First-principles data

Formula & Case & Theory & Remark & Initial-state In 1s binding-energy shift (relative to its element's mean in the defect-free film) [eV] & Initial-state In 1s binding-energy shift (relative to the same atom without the defect) [eV] \\
\hline
amorphous InGaZnO4 of low density (5.53 g/cm³) & In atom (bonded to 6 O; 3.66 Å from the defect) at interstitial H (charge -1; as H on metal; nearest metals Ga at 1.6 Å, Zn at 2.0 Å, Ga at 2.6 Å, Zn at 3.1 Å and In at 3.2 Å) & r²SCAN & not checked against measurements; a learned potential made the glass; usually not the lowest form at this charge; without the cell's charged background, about 0.2 eV higher per unit of positive charge; with the core hole its sign may differ & -0.01 & 0.01 \\